DFT results

According to r²SCAN+D3(BJ), the (001) surface of TiVGe (I4/mmm) (13.8 Å film) has a surface energy of 2.19 J/m². At the LDA level, the (100) surface of B2NP (P-4m2) (7.2 Å film) (remark: doubtful) shows a work function of 5.09 eV. At the PBEsol level, neutral interstitial Au in Pd$_{3}$Au$_{12}$In (P4/mmm, no. 123) (32-atom cell, from the pure elements) shows a formation energy of 3.85 eV. At the r²SCAN+rVV10 level, Ba3SrTa2O9 (P-3m1) shows a calculated band gap of 3.90 eV.